With r2SCAN meta-GGA, we obtain for a Ga atom (bonded to 4 O; 3.30 Å from the defect) at an O vacancy (charge +2; the missing O was bonded to 3 In and 1 Ga; nearest metals In at 2.1 Å, Ga at 2.3 Å, In at 2.5 Å, In at 3.0 Å and Ga at 3.3 Å) in non-crystalline InGaZnO4 (remark: such values missed their lab check; a learned potential made the glass; includes a lasting rearrangement of the glass) a quadrupole coupling C_Q of ⁷¹Ga of 24.2 MHz and a field-gradient asymmetry η of 0.46.